Computed values

dissociation of adsorbed RuO into adsorbed Ru and O on Ru(0001) by rev-vdW-DF2 -> r(Ru···O) of the scissile bond in the transition structure 2.35 Å, transition-state imaginary-mode wavenumber with immobile slab atoms, sign dropped 211 cm^-1, total net Bader charge of the adsorbed species in the TS geometry -0.72 e, ZPE correction to the forward barrier -0.02 eV